Simulation summary

LaCo2Al [Pmmn] by r2SCAN meta-GGA => ΔE_f -0.20 eV atom⁻¹
CuNdO3 [R-3c] by HSE06 hybrid DFT => ΔE_f -1.95 eV atom⁻¹
Ca5CAs2 [P21/c] by r2SCAN meta-GGA => ΔE_f -0.86 eV atom⁻¹
TaAgSb2S6 [P21] by r2SCAN+rVV10 => ΔE_f -0.50 eV atom⁻¹
Sn2F [I41/amd], no spin by r2SCAN+rVV10 => ΔE_f -1.09 eV atom⁻¹
Ba2ZnMoO6 [Pmc21] by r2SCAN meta-GGA => ΔE_f -2.40 eV atom⁻¹
GaPt3Ru3 [P4/nmm] by r2SCAN meta-GGA => ΔE_f -0.13 eV atom⁻¹
GaTaO3 [R3m] by r2SCAN meta-GGA => ΔE_f -2.30 eV atom⁻¹
GaIn2MnTi4 [P4/mmm] by r2SCAN meta-GGA => ΔE_f -0.32 eV atom⁻¹
GaAuSiO5 [Pnma] by r2SCAN meta-GGA => ΔE_f -1.77 eV atom⁻¹
Mo2MgCuN3 [P-6m2] by r2SCAN meta-GGA => ΔE_f -0.56 eV atom⁻¹
HP-bismuth trioxide [P31c] by optB86b-vdW => ΔE_f -1.30 eV atom⁻¹; vs expt.: Bi2O3 (P21/c): formation enthalpy -573.9 kJ/mol
GaCoSb2 [Cmce] by r2SCAN+rVV10 => ΔE_f 0.06 eV atom⁻¹
Mg3B2N4 [R-3m] by r2SCAN meta-GGA => ΔE_f -0.98 eV atom⁻¹
NbAsS5 [C2/c] by r2SCAN+rVV10 => ΔE_f -0.53 eV atom⁻¹
Li4AgO3 [Pmmm] by r2SCAN meta-GGA => ΔE_f -1.51 eV atom⁻¹